Computed values

SnGeSe$_2$, 2D slab, +2.4% biaxial strain in its plane by DFT (PBEsol) => harmonic mean of the directional hole effective masses 0.339 m0
ε-Ag$_3$Sn, +2.4% biaxial strain in the (010) plane, other dimensions held by PBE+SOC => average DOS within approximately ±0.2 eV of the Fermi level 0.292 states/eV per atom
Al$_3$P$_2$As in No. 156, +1.6% biaxial strain in the (0001) plane by GFN1-xTB (tight binding) => average volume per atom 21.9 Å³ per atom
SnSi2O6 in C222, at 5 GPa by PBE0@PBE => theoretical minimum vertical band gap 5.898 eV
orthorhombic BaI$_2$, +1.5% biaxial strain in the (001) plane by PBE0@PBE => theoretical minimum vertical band gap 5.237 eV
RbFe2Se3 in Cmcm, on the lattice of CsFe2Se3 by DFT (PBE) (remark: doubtful) => average DOS within approximately ±0.4 eV of the Fermi level 0.675 states/eV per atom
AlN in Fm-3m, at 3 GPa by DFT (PBE) => electron effective mass m* 0.41 m0
Ba2HfReO6 in P4/mmm, +2.25% shear strain between [110] and [001] by PW91 => average DOS within approximately ±0.2 eV of the Fermi level 0.263 states/eV per atom, total energy per atom referenced to zero strain 1.871 meV/atom, shearing stress 1.920 GPa